Calculated properties

We ran HISS on a C dopant on a N site (C_N) (site 1 of 4) in rhombohedral Hf₃Ti₄N₇ [R3̄m] (14.3% C-doped) and found that its DOS within ~0.4 eV of EF is 0.269 states/eV per atom.
We ran hybrid DFT (HSE06) on trigonal TiMoSeTe₃ [P3m1] and found that its DOS within ~0.4 eV of EF is 0.130 states/eV per atom.
We ran hybrid DFT (HSE06) on a neutral Ca vacancy (V_Ca) in tetragonal Ca₂NiZn₇ [P4̄m2] (30 atoms per supercell) and found that its DOS within ~0.4 eV of EF is 0.359 states/eV per atom.
When Sr4Sn2Bi5 [P2/m] is calculated with MS0, the DOS within ~0.4 eV of EF is 0.435 states/eV per atom.
When orthorhombic TaNb₂W₆Al₃ [Immm] is calculated with DFT (PBEsol), the DOS within ~0.4 eV of EF is 0.889 states/eV per atom, the G_VRH is 54.48 GPa, the VRH Young's modulus is 151.3 GPa, the VRH Poisson's ratio is 0.389, the longitudinal sound speed in the polycrystalline material is 4.695 km s⁻¹ and the transverse sound velocity vt of the polycrystalline aggregate is 2.003 km s⁻¹.
When a Pb dopant on a Zr site (Pb_Zr) in rock-salt ZrC [Fm3̄m] (1-in-16 replacement) is calculated with optB88-vdW, the DOS within ~0.4 eV of EF is 0.224 states/eV per atom.
When neutral Cu on the Al site (Cu_Al) (site 5 of 5) in trigonal Ag₂Cu₅Al₅ [P3m1] (48 atoms per supercell) is calculated with DFT (PBEsol), the DOS within ~0.4 eV of EF is 0.322 states/eV per atom.
When tetragonal Zr₄CuSe₄S₄ [I4̄m2] is calculated with DFT (r2SCAN), the DOS within ~0.4 eV of EF is 0.306 states/eV per atom.
We ran DFT (r2SCAN) on a Nb dopant on a Ti site (Nb_Ti) in orthorhombic Sr₃Ti₂RuO₉ [Cmmm] (1-in-4 replacement) and found that its DOS within ~0.4 eV of EF is 0.120 states/eV per atom, its net magnetic moment of the simulation cell (spin only) is 3 μB and its maximum site-projected spin moment is 1.012 μB.
We ran DFT (r2SCAN) on a Fe dopant on a Co site (Fe_Co) in cubic TaIrCo₄ [F4̄3m] (1-in-16 replacement) and found that its DOS within ~0.4 eV of EF is 0.922 states/eV per atom, its spin polarization around the Fermi energy is -54.68 %, its net magnetic moment of the simulation cell (spin only) is 30.09 μB and its maximum site-projected spin moment is 2.858 μB.
When neutral Al on the Ge site (Al_Ge) in tetragonal ScAlGe [P4/nmm] (24 atoms per supercell) is calculated with DFT (LDA), the DOS within ~0.4 eV of EF is 0.510 states/eV per atom.
We ran DFT (r2SCAN) on a neutral Mn vacancy (next to 2 Fe, 4 Mn and 8 Ni) in Mn4FeNi5 [C2/m] (30-atom cell) and found that its DOS within ~0.4 eV of EF is 0.625 states/eV per atom, its spin polarization around the Fermi energy is -54.15 %, its net magnetic moment of the simulation cell (spin only) is 63.63 μB and its maximum site-projected spin moment is 3.795 μB.
When neutral Zr on the vanadium site (Zr_V) in monoclinic ZrVO₄ [P2/c] (24 atoms per supercell) is calculated with DFT (PBEsol), the DOS within ~0.4 eV of EF is 0.270 states/eV per atom, the spin polarization around the Fermi energy is 96.94 %, the net magnetic moment of the simulation cell (spin only) is 3 μB and the maximum site-projected spin moment is 0.782 μB.
When cubic HfZrMoRh [F4̄3m] is calculated with vdW-DF-C09, the DOS within ~0.4 eV of EF is 0.836 states/eV per atom.
We ran DFT (r2SCAN) on CoCuPt2NiAl5 [Amm2] and found that its DOS within ~0.4 eV of EF is 0.313 states/eV per atom, its spin polarization around the Fermi energy is -10.44 %, its G_VRH is 56.81 GPa, its VRH Young's modulus is 153.6 GPa, its maximum site-projected spin moment is 1.038 μB and its ΔE_mix vs. Amm2 Co₂Pt₂NiAl₅ and Amm2 Cu₂Pt₂NiAl₅ is 0.081 meV/atom.
We ran hybrid DFT (HSE06) on a neutral Ag vacancy (V_Ag) (4-fold site) in tetragonal BaAg₂GaGe [P4/nmm] (30 atoms per supercell) and found that its DOS within ~0.4 eV of EF is 0.456 states/eV per atom.
We ran DFT (PBEsol) on an As dopant on a Cu site (As_Cu) (site 1 of 2) in famatinite-type Cu₃SbSe₄ (1-in-12 replacement) and found that its DOS within ~0.4 eV of EF is 0.416 states/eV per atom.
We ran MS2 on triclinic Ti₂MoAl₂ [P1̄] and found that its DOS within ~0.4 eV of EF is 0.703 states/eV per atom.
We ran optB86b-vdW on triclinic GaAl₂N₂As [P1] and found that its DOS within ~0.4 eV of EF is 0.062 states/eV per atom.
When a neutral Sn vacancy (V_Sn) (site 2 of 4) in orthorhombic In₃Sn₅ [Pmmm] (32 atoms per supercell) is calculated with DFT (r2SCAN), the DOS within ~0.4 eV of EF is 0.503 states/eV per atom.
When a Hf dopant on a Ti site (Hf_Ti) (next to 8 Ti, 2 W and 4 Zn) in tetragonal Ti₅WZn₂ [I4/mmm] (1-in-20 replacement) is calculated with DFT (PBEsol), the DOS within ~0.4 eV of EF is 1.270 states/eV per atom.
When tetragonal Cu₂Sn [P4/nmm] is calculated with HISS (remark: doubtful), the DOS within ~0.4 eV of EF is 0.248 states/eV per atom.
When BaInP [P4/nmm] is calculated with r2SCAN+D3(BJ), the DOS within ~0.4 eV of EF is 0.241 states/eV per atom.
When Sn substituting for In in CoCuIn [Cmcm] (1 in 8) is calculated with DFT (r2SCAN), the DOS within ~0.4 eV of EF is 0.507 states/eV per atom, the spin polarization around the Fermi energy is 1.10 %, the net magnetic moment of the simulation cell (spin only) is 0.243 μB and the maximum site-projected spin moment is 1.760 μB.